Computed values

Formula	Symmetry	System	Theory	Remark	Result
Hf2CSe (11-20)	R3m, #160	8.4 Å thick	r2SCAN	-	vacuum work function 3.82 eV
VO	P4/nmm	(001) surface, 4.5 Å film	PBEsol+DMFT	-	maximum PM-phase persistent d-shell moment 2.831 Bohr magnetons; maximum instantaneous local moment of a d shell 2.930 Bohr magnetons
Li5AgV2S6Se2	Cm, #8	-	HSE06	-	strong-absorption edge at α = 10 × 10⁴ cm⁻¹ 2.939 eV; reflectance (589 nm) 14.90 %; real refractive index (589 nm) 2.257; extinction coefficient at 589 nm 0.000; real refractive index (193 nm) 1.445; extinction coefficient at 193 nm 1.240
FeBi2F8 (001)	C2/m, #12	8.8 Å thick	CHGNet 0.3.0 (machine-learned potential)	-	surface energy 0.21 J m-2
SrAg4Ge2	Cmmm, #65	-	HSE06	doubtful: it includes the strain energy of another functional's geometry	E_form -0.21 eV per atom
Rh2CuSi	Fm-3m, #225	Ni atom occupying a Cu lattice site, 1 out of 8	r2SCAN+rVV10	-	substitution energy 0.29 eV
Sc4CN (010)	C2/m, #12	6.5 Å thick	HSE06	-	vacuum work function 3.10 eV
Ga4BAs5	I-4	Bi substituting for As (next to 4 Ga), 1 in 15	rSCAN	doubtful: it includes the strain energy of another functional's geometry	substitution energy 1.63 eV
In3Se2 (10-11)	R-3m, #166	10.5 Å thick	r2SCAN	-	density of electronic states g(E) within roughly 0.2 eV on either side of the Fermi level 0.230 states/eV per atom
La2BiSbTe2	P-4m2, #115	neutral antisite Bi on the La sublattice, 24-atom host supercell, chemical potentials taken from the elemental phases	r2SCAN	-	formation enthalpy 4.72 eV
1T-niobium diselenide	-	-	optB88-vdW	-	density of electronic states g(E) within roughly 0.4 eV on either side of the Fermi level 0.564 states/eV per atom
orthorhombic CaNbO3 (001)	-	10.9 Å thick	MACE-MPA-0 (machine-learned potential)	-	surface energy 1.02 J m-2
Fe5BrO8	Pmm2, #25	dopants far apart	r2SCAN	doubtful: the run may have ended in a false, metastable or unconverged electronic or spin state	density of electronic states g(E) within roughly 0.4 eV on either side of the Fermi level 0.409 states/eV per atom; spin polarization ratio near the Fermi energy -81.01 %; net magnetic moment of the simulation cell (spin only) 33.95 Bohr magnetons
Ba2AuO2Br	R-3m, #166	Te atom occupying a Br lattice site, 1 out of 4	vdW-DF2	-	substitution energy 3.14 eV
HgSnBi2	Fm-3m	(110) surface, 10.8 Å film	r2SCAN	doubtful	vacuum work function 4.11 eV
HfZrCGe	P-6m2, #187	neutral vacancy on the Zr sublattice, 32-atom supercell	r2SCAN	-	mean outward NN displacement Δr around the defect 0.105 Å; greatest distance moved by any host atom 0.125 Å
Ti3Ag3S8	R-3m	-	r2SCAN	-	a-axis lattice constant 7.186 Å; unit-cell edge length c 18.86 Å
Ba4Pd4LiAg3Zn4	R3m, #160	-	r2SCAN	-	density of electronic states g(E) within roughly 0.4 eV on either side of the Fermi level 0.406 states/eV per atom; energy of mixing ΔE_mix (reference states: BaPdAgZn and BaPdLiZn, both in space group R3m) -6.607 meV atom⁻¹
Ba3ScFe2O9	P-3m1	neutral Ba vacancy (site 1 of 2), 30-atom cell, from the pure elements	PBEsol	-	formation enthalpy 8.10 eV
Sr2Au2Al	Fdd2, #43	neutral antisite Al on the Au sublattice, 30-atom supercell	r2SCAN	-	density of electronic states g(E) within roughly 0.4 eV on either side of the Fermi level 0.539 states/eV per atom
Fe4PtPd2Ni3	P4mm	(110) surface, 5.5 Å film	PBEsol	-	net magnetization 1.48 μB per atom
Sc3PtGa5	P-62m, #189	neutral vacancy on the Sc sublattice, 27-atom supercell	r2SCAN+SOC	-	density of electronic states g(E) within roughly 0.4 eV on either side of the Fermi level 0.321 states/eV per atom
Zr2PtGe2 (100)	P4/mbm, #127	9.8 Å thick	optB88-vdW	-	vacuum work function 3.72 eV
Cu3AsS4	I-42m	Te substituting for As, 1 in 5	r2SCAN	-	substitution energy 1.32 eV